Simulation summary

## Mn$_2$Ni$_4$Zn$_3$ (P$\bar{3}$m1)
r²SCAN results
real part ε$_1$ of the complex permittivity for 633 nm light: -3.0
ε″(633 nm): 17

## Ir4Zn2GaGe (P4/mmm)
r²SCAN results
real part ε$_1$ of the complex permittivity for 633 nm light: 3.1
ε″(633 nm): 17

## AgCa$_2$GaN (P2$_1$/m)
r²SCAN results
real part ε$_1$ of the complex permittivity for 633 nm light: -2.7
ε″(633 nm): 9.7

## NbRu$_4$Ti$_3$ (Pmmm)
r²SCAN results
real part ε$_1$ of the complex permittivity for 633 nm light: 22
ε″(633 nm): 33

## Ag3Al5 (C2/m)
r²SCAN results
real part ε$_1$ of the complex permittivity for 633 nm light: -23
ε″(633 nm): 21

## IrP$_2$RuSr (I$\bar{4}$m2)
r²SCAN results
real part ε$_1$ of the complex permittivity for 633 nm light: 3.8
ε″(633 nm): 15

## AlIr$_3$La$_2$Si$_4$ (P$\bar{4}$m2)
r²SCAN results
real part ε$_1$ of the complex permittivity for 633 nm light: -1.7
ε″(633 nm): 13

## GaHf$_2$Zn$_2$ (Cmmm)
r²SCAN results
real part ε$_1$ of the complex permittivity for 633 nm light: 2.4
ε″(633 nm): 20